Compound, Symmetry, System, Theory, Remark, Result, expt.
theta-alumina, C2/m, "Ga on the Al site (Ga_{Al}) (4-fold site), 1 in every 12 substituted", GGA-PBEsol, doubtful: it includes the strain energy of another functional's geometry, substitution energy 2.79 eV, -
nickel monoaluminide (NiAl), R-3m, "(11-20) face, 5.4 Å thin film", GGA-PBEsol, -, mean nearest-neighbour distance 2.405 Å; film thickness (nucleus to nucleus) 4.225 Å; min. internuclear distance 2.337 Å, -
(100)-oriented NiCu2 surface, C2/m, 3.8 Å thin film, LDA, doubtful, DOS near EF (about ±0.2 eV) 1.148 states/eV per atom, -
(11-20)-oriented MnNiSeTe surface, P3m1, 5.8 Å thin film, r²SCAN, doubtful, vacuum work function 5.17 eV, -
(11-20)-oriented AlBN2 surface, P3m1, 4.3 Å thin film, PBEsol+D3(BJ), -, conduction band minimum below the vacuum level 3.09 eV, -
CsCl-type iron rhodium, -, -, GGA-PBEsol, -, DOS near EF (about ±0.2 eV) 1.017 states/eV per atom; mean magnitude of the group velocity on the Fermi surface 2.947 10⁵ m/s; spin polarization near the Fermi level -78.68 %; maximum local spin moment 3.136 μB, "ordered moment = 3.3 μB (CsCl type, for Fe, antiferromagnetic phase, neutron diffraction)"
In3Ga2Sb5, C2, "(100) surface, 20.1 Å film", GGA-PBEsol, -, mean nearest-neighbour distance 2.743 Å; film thickness (nucleus to nucleus) 19.12 Å; min. internuclear distance 2.643 Å, -
Ag, Fm-3m, "(111) surface, 18.7 Å film", SCC-DFTB (tight binding), -, DOS near EF (about ±0.2 eV) 0.333 states/eV per atom, -
TaWS2Se2, P3m1, "P on the S site (P_{S}) (next to 3 Ta), 1 in every 8 substituted", LDA, doubtful: it includes the strain energy of another functional's geometry, substitution energy 2.17 eV, -
(100)-oriented CoPd surface, C2/m, 4.4 Å thin film, GGA-PBE, -, magnetic moment 1.17 μ_B/atom, -
cubic Laves phase ZrV2, -, "Mo on the Zr site (Mo_{Zr}), 1 in every 8 substituted", r²SCAN, -, substitution energy -0.28 eV, -
(0001)-oriented hexagonal germanium dioxide surface, -, 11.5 Å thin film, PBE+D3(BJ), -, ionisation energy 8.31 eV, -
CoNiO3, R-3, "neutral Li interstitial defect (Li_{i}), periodic cell with 40 atoms", LDA, -, DOS near EF (about ±0.4 eV) 0.596 states/eV per atom; spin polarization near the Fermi level 25.48 %; net spin magnetic moment per cell 8.58 μB; maximum local spin moment 0.760 μB, -
(001)-oriented NiAl4 surface, I4/m, 9.7 Å thin film, GGA-PBE, -, vacuum work function 4.19 eV, -
SbVO4, P4/nbm, -, PET-OMAD-S (machine-learned potential), -, volume per atom 11.8 Å^3/atom, -
PtNiGeSi, P21/m, "(010) surface, 5.3 Å film", MACE-MPA-0 (machine-learned potential), doubtful: the cell's symmetry or starting geometry may have kept it from a lower structure, surface energy σ 1.32 J m⁻², -
CdHgPI, Pmm2, "neutral I vacancy, 32-atom cell, from the pure elements", LDA, doubtful: it includes the strain energy of another functional's geometry, defect formation enthalpy ΔHf 3.20 eV, -
Li3Ga2, R-3m, -, revPBE, -, formation energy per atom -0.32 eV/atom, -
AgIn, P-6m2, "(11-20) surface, 6.5 Å film", WC, doubtful: it includes the strain energy of another functional's geometry, surface energy σ 0.73 J m⁻², -
SnGeHf2O8, Imm2, -, GGA-PBEsol, -, cell parameter a 6.692 Å; length of lattice vector b 6.657 Å; cell parameter along the c axis 6.291 Å; theoretical density 8.014 g/cm³; mean nearest-neighbour distance 1.975 Å; mean bond length at the Hf site for 6-fold coordination 2.076 Å, -
SiC, Pmma, "(100) surface, 7.5 Å film", Tersoff (force field), -, surface energy σ 0.90 J m⁻², SiC (phase not stated): mean surface energy = 2.8 J/m² (ceramic)
(110)-oriented TiCo2Al surface, P4/mmm, 4.2 Å thin film, GGA-PBE, -, calculated Eg 0.00 eV, -
(110)-oriented rock-salt lithium chloride surface, Fm-3m, 12.6 Å thin film, GGA-PBEsol, -, conduction band minimum below the vacuum level 1.49 eV, -
RbKBrI, P4/mmm, "(110) surface, 14.1 Å film", SCAN, -, conduction band minimum below the vacuum level 1.45 eV, -
Ge8S2Te5Se, -, 2D form, LDA, doubtful, ionisation energy 4.25 eV, -
(10-10)-oriented wurtzite zinc selenide surface, -, 10.4 Å thin film, HSE06@PBE, -, ionisation energy 6.33 eV, ZnSe (F-43m): ionisation energy = 6.7 eV (sum of band gap and electron affinity)
orthorhombic ruthenium diboride, -, "Ni on the Ru site (Ni_{Ru}), 1 in every 8 substituted", revTPSS, -, DOS near EF (about ±0.4 eV) 0.298 states/eV per atom, -
TiNb2Mo2N5, P3m1, "vanadium on the Mo site (site 1 of 2), with 25% vanadium", GGA-PBE, -, cell parameter a 2.904 Å; cell parameter along the c axis 14.05 Å; average distance from the dopant site to its 6 nearest neighbors 2.123 Å; atomic volume change ΔΩ/Ω0 -1.410 %, -
Mg4SiGe, R-3m, "(11-20) surface, 11.2 Å film", GGA-PBE, -, "calculated direct gap Eg,dir 0.160 eV", -
(11-20)-oriented InGaNAs surface, P3m1, 5.6 Å thin film, GGA-PBE, -, ionisation energy 4.80 eV, -
ordered PtSi0.25Ge0.75, Pm, "Ag on the Pt site (Ag_{Pt}) (site 3 of 4), with 6.25% silver", GGA-PBEsol, -, DOS near EF (about ±0.4 eV) 0.292 states/eV per atom, -
RuNiAl2, P4/mmm, "(110) surface, 4.2 Å film", GGA-PBE, -, mean nearest-neighbour distance 2.498 Å; film thickness (nucleus to nucleus) 2.124 Å; min. internuclear distance 2.479 Å, -